DFT results

Q: What does r2SCAN give for Ir hopping between interstitial positions in trigonal N1 V2 [P-31m]?
A: The Bader charge of Ir (in the lowest state) is -1.86 e, the magnetic moment of Ir (in the lowest state) is 0 μB, the relaxation volume (in the lowest state) is 20.0 Å³ and the shortest Ir-V distance (in the lowest state) is 2.20 Å.

Q: What does r2SCAN on r2SCAN+rVV10 geometries give for a surface Ir atom (bonded to 9 Ir, and to In of the adsorbate; level with the adsorbate-free surface's top heavy atom) beside intact adsorbed InCl3 on pristine Ir(111) (coverage 0.98 per nm²) (remark: at best metastable, as a reacted form is lower)?
A: The Bader charge of Ir (ground state) is -0.28 e and the Bader charge of Ir (with the core hole, counting its charge) is -0.43 e.